{"compound": "Co1 Ge1 Mg1 Ru1 (110) surface", "space_group": "F-43m, cubic", "system": "14.6 Å thick film", "method": "hybrid DFT (HSE06)", "remark": "doubtful: it includes the strain energy of another functional's geometry", "surface energy [J/m^2]": 1.87}
{"compound": "As5 Cu4 U2 (101) surface", "space_group": "I4/mmm, tetragonal", "system": "11.7 Å thick film", "method": "DFT (LDA)", "remark": "doubtful: it includes the strain energy of another functional's geometry", "surface energy [J/m^2]": 1.34}